With r2SCAN, we obtain for PrRe2Al2C in P4/mmm a volume per atom of 16.5 Å³ per atom. With r2SCAN, we obtain for BaS8 in C2 a volume per atom of 32.4 Å³ per atom. Calculations on HgMo3Se6 in C2/m with r2SCAN+rVV10 yield a volume per atom of 22.6 Å³ per atom. Calculations on Tb4MgGa6Al6 in Im-3m with r2SCAN yield a volume per atom of 19.3 Å³ per atom. Calculations on LiCoB4 in Cmmm with r2SCAN yield a volume per atom of 8.1 Å³ per atom. Calculations on Mg2GeS3 in P21/c with HSE06+D3 yield a volume per atom of 17.6 Å³ per atom. With r2SCAN, we obtain for InAlO3 in R3m a volume per atom of 10.9 Å³ per atom. Calculations on ordered In0.5Ga0.5O in R-3m with r2SCAN yield a volume per atom of 12.7 Å³ per atom. Calculations on Cs4ZnGa2SnTe8 in P2 with r2SCAN yield a volume per atom of 42.7 Å³ per atom. With r2SCAN, we obtain for NdCoSb2 in P4/nmm a volume per atom of 23.7 Å³ per atom. Calculations on CsSrAsSe4 in Pnma with r2SCAN+rVV10 yield a volume per atom of 32.6 Å³ per atom. Calculations on LuHgF5 in C2/c with PBE0 yield a volume per atom of 17.9 Å³ per atom.